{"compound": "Cu4PtRh3", "space_group": "P2/m, #10", "method": "PBEsol", "mean density of states in a window of roughly ±0.2 eV centred on EF [states/eV per atom]": 0.891}
{"compound": "YInS2", "space_group": "Cmme, #67", "method": "BEEF-vdW", "mean density of states in a window of roughly ±0.2 eV centred on EF [states/eV per atom]": 0.168}
{"compound": "Pt2CoW", "space_group": "P4/mmm, #123", "method": "LDA", "remark": "not the ground state", "mean density of states in a window of roughly ±0.2 eV centred on EF [states/eV per atom]": 1.473, "Fermi-surface average of vF [10⁵ m/s]": 2.457, "maximum site-projected spin moment [μ_B]": 0.000}
{"compound": "Fe2La3O3P2", "space_group": "I4/mmm, #139", "system": "+4.5% shear strain between [100] and [001]", "method": "r2SCAN", "mean density of states in a window of roughly ±0.2 eV centred on EF [states/eV per atom]": 0.356, "ΔE vs. the undeformed cell [meV per atom]": 6.065, "shear stress [GPa]": 2.883}
{"compound": "CrW3Zr2", "space_group": "R-3m, #166", "method": "WC", "mean density of states in a window of roughly ±0.2 eV centred on EF [states/eV per atom]": 0.522}
{"compound": "Al2Ti5C3 MAX phase", "system": "+2% uniaxial strain along [11-20], other dimensions held", "method": "vdW-DF-cx", "mean density of states in a window of roughly ±0.2 eV centred on EF [states/eV per atom]": 0.343}
{"compound": "Al4Cu3La2Ge", "space_group": "P-4m2, #115", "system": "on the lattice of La2Au3Al4Ge", "method": "HSEsol+SOC", "mean density of states in a window of roughly ±0.2 eV centred on EF [states/eV per atom]": 0.336}
{"compound": "Sn2NiAuCu", "space_group": "P3m1, #156", "method": "LDA", "mean density of states in a window of roughly ±0.2 eV centred on EF [states/eV per atom]": 0.302, "Voigt–Reuss–Hill shear modulus [GPa]": 38.84, "aggregate Young's modulus Y (VRH) [GPa]": 105.8, "c11 [GPa]": 179.3, "c12 [GPa]": 113.0, "c13 [GPa]": 83.17}
{"compound": "NiCoTi2Si4", "space_group": "Pm, #6", "method": "AM05", "mean density of states in a window of roughly ±0.2 eV centred on EF [states/eV per atom]": 0.425}
{"compound": "ScAl2", "space_group": "P6/mmm", "method": "LDA", "mean density of states in a window of roughly ±0.2 eV centred on EF [states/eV per atom]": 0.383, "Fermi-surface average of vF [10⁵ m/s]": 5.394}
{"compound": "IrHf2Si2", "space_group": "C2/m, #12", "system": "at 6 GPa", "method": "PBEsol", "mean density of states in a window of roughly ±0.2 eV centred on EF [states/eV per atom]": 0.459}
{"compound": "Co6SiSb", "space_group": "P4/mmm", "system": "-1.5% uniaxial strain along [001]", "method": "PBEsol", "mean density of states in a window of roughly ±0.2 eV centred on EF [states/eV per atom]": 1.431, "spin polarization near EF [%]": -31.20, "maximum site-projected spin moment [μ_B]": 0.651, "spin-orbit-induced magnetic anisotropy energy (positive for an easy axis) [meV per atom]": 0.018, "MAE per unit volume (positive for easy-axis anisotropy) [MJ/m³]": 0.267, "orbital moment m_orb of the most strongly magnetic element [μ_B]": 0.013}
{"compound": "Ba2RuFeO6", "space_group": "Fm-3m", "method": "PBEsol+SOC", "mean density of states in a window of roughly ±0.2 eV centred on EF [states/eV per atom]": 0.820, "maximum site-projected spin moment [μ_B]": 3.724, "max. abs. orbital moment on a single atom [μ_B]": 0.045}
{"compound": "Ga2CoHf", "space_group": "Cmcm, #63", "system": "+1% biaxial strain in the (100) plane", "method": "r2SCAN", "mean density of states in a window of roughly ±0.2 eV centred on EF [states/eV per atom]": 0.405, "ΔE vs. the undeformed cell [meV per atom]": 1.971, "average in-plane normal stress (+ tensile, − compressive) [GPa]": 2.177}
{"compound": "epsilon-SnCu3", "space_group": "Pmmn, #59", "method": "WC", "mean density of states in a window of roughly ±0.2 eV centred on EF [states/eV per atom]": 0.265}
{"compound": "Ti2S2SeTe", "space_group": "Pm", "method": "r²SCAN+rVV10", "mean density of states in a window of roughly ±0.2 eV centred on EF [states/eV per atom]": 0.580}
{"compound": "Cr2FeTe4", "space_group": "C2/m, #12", "method": "r2SCAN", "mean density of states in a window of roughly ±0.2 eV centred on EF [states/eV per atom]": 0.298, "spin polarization near EF [%]": 21.34, "maximum site-projected spin moment [μ_B]": 3.283}
{"compound": "AlPbMn2", "space_group": "P4/mmm, #123", "system": "on the lattice of Mn2GaAl", "method": "PBEsol", "mean density of states in a window of roughly ±0.2 eV centred on EF [states/eV per atom]": 0.911, "Fermi-surface average of vF [10⁵ m/s]": 2.892, "spin polarization near EF [%]": -68.63, "maximum site-projected spin moment [μ_B]": 1.252}
{"compound": "Pd5Ag2Te", "space_group": "I4mm", "method": "vdW-DF-C09", "mean density of states in a window of roughly ±0.2 eV centred on EF [states/eV per atom]": 0.527}
{"compound": "AuAlO2", "space_group": "R3m", "method": "PBEsol", "mean density of states in a window of roughly ±0.2 eV centred on EF [states/eV per atom]": 0.746, "Fermi-surface average of vF [10⁵ m/s]": 1.002}
{"compound": "Pt2La3N3P2", "space_group": "I4/mmm, #139", "method": "vdW-DF2", "mean density of states in a window of roughly ±0.2 eV centred on EF [states/eV per atom]": 0.345}
{"compound": "Nb2VN3", "space_group": "R32", "system": "+2.4% uniaxial strain along [1-100], other dimensions held", "method": "WC", "mean density of states in a window of roughly ±0.2 eV centred on EF [states/eV per atom]": 0.150}
{"compound": "MoAs2", "space_group": "C2/m", "system": "+2% biaxial strain in the (010) plane", "method": "optB88-vdW", "mean density of states in a window of roughly ±0.2 eV centred on EF [states/eV per atom]": 0.392}
{"compound": "SnAl2Co2", "space_group": "P-3m1, #164", "system": "on the lattice of Co2Al2Ge", "method": "PBEsol", "mean density of states in a window of roughly ±0.2 eV centred on EF [states/eV per atom]": 0.553}